Simulation summary

* oxygen vacancy in amorphous mixed In–Ga oxide, metal ratio In:Ga = 1:5, number of atoms: 180, sample index: 3, Fermi level: CBM, reference: ½O2: DD-PBE0 (remark: a learned potential made the glass; not checked against measurements) formation energy at the most stable site (charge +2) 3.58 eV, formation energy at the most stable site (charge 0) 2.83 eV
* clean NiSi(010) (Pnma setting, b the shortest axis), O atom (bonded to C, and to Si of the surface) of intact adsorbed CO2, surface concentration Γ = 0.89 nm⁻²: r2SCAN ΔSCF on r2SCAN+rVV10 geometries (remark: not checked against measurements; the thin slab distorts; the surface is metastable, as it has a lower form) core-level O 1s binding-energy shift (relative to O bonded to C in gaseous CO2, after adding the adsorbate-free surface's work function) -5.37 eV, initial-state part of the O 1s shift (relative to O bonded to C in gaseous CO2, after adding the adsorbate-free surface's work function) -1.16 eV, final-state (screening) part of the O 1s shift (relative to O bonded to C in gaseous CO2, after adding the adsorbate-free surface's work function) -4.21 eV
* an isolated pair of neutral Mg and Zr atoms, lowest electronic state found: scalar-relativistic r2SCAN energy of the next electron configuration found above the lowest (2.4 Å apart) 0.46 eV, energy of the next electron configuration found above the lowest (2.6 Å apart) 0.29 eV
* homogeneous gas reaction in which RhCl(CO)2 oxidatively adds SiH4 to afford RhH(SiH3)Cl(CO)2: transition-state theory with Eckart tunneling on CCSD(T)//ωB97X-D3(BJ) (remark: the same calculation in ωB97M-V missed its lab check on rates; in ωB97M-V at 300 °C it's limited by collisions, so only an upper bound; a lower saddle may exist; overstated, as the saddle lies below the reactants; may be far slower at low pressure; its basis overbinds saddles with such heavy atoms, so the barrier is probably too low) log10 of the rate constant in cm³ molecule⁻¹ s⁻¹ (100 °C, high-pressure limit) -9.4, log10 of the rate constant in cm³ molecule⁻¹ s⁻¹ (200 °C, high-pressure limit) -9.3, log10 of the rate constant in cm³ molecule⁻¹ s⁻¹ (300 °C, high-pressure limit) -9.3, log10 of the rate constant in cm³ molecule⁻¹ s⁻¹ (400 °C, high-pressure limit) -9.3